Simulation summary

Cs2VO4H in Cmc21; r²SCAN; VB1–VB2 splitting: 0.00 eV
MgFe2O5 in Cmcm, orthorhombic; r²SCAN+U; B_0: 136 GPa
Li2SrCaSb2 in P-3m1, trigonal; r²SCAN+rVV10; E_form: -1.11 eV per atom
Rb2Ga2Sb2O7 in P-3m1, trigonal; r²SCAN; ratio of bulk to shear moduli (K/G): 2.22; longitudinal sound velocity: 4.15 km s⁻¹; shear sound velocity: 2.20 km s⁻¹; average sound speed v_avg: 2.46 km s⁻¹; θ_Debye: 274 K; lower limit of lattice thermal conductivity: 0.67 W m-1 K-1
Na2Mo2O5(SeO3)2 in C2/c, monoclinic; r²SCAN; m_e* at 4° from the (100) plane normal: 6.4 m_0; electron effective mass along b: 31 m_0; electron effective mass m_e* at 4° from c: 36 m_0
C16H22N2O20P4Zn3 in P-1; r²SCAN+rVV10; CB effective mass m_n* within the layers: 30 m_0; electron density-of-states effective mass: 10 m_0; N_c at room temperature: 8.3e+20 cm⁻³; energy difference between the first and second conduction bands: 0.02 eV; valence-band hole effective mass: 16 m_0; effective mass of holes within the layers: 18 m_0
C6H4N2O7 in P21, monoclinic; r²SCAN+rVV10; ∂E_g/∂p: -56.4 meV/GPa; theoretical dE_g/d ln V: 1.13 eV; theoretical direct band gap deformation potential ∂E_g,dir/∂ln V: 1.16 eV; bulk modulus B: 20.0 GPa
La2InSi2 in P4/mbm, tetragonal; r²SCAN; B_0: 62 GPa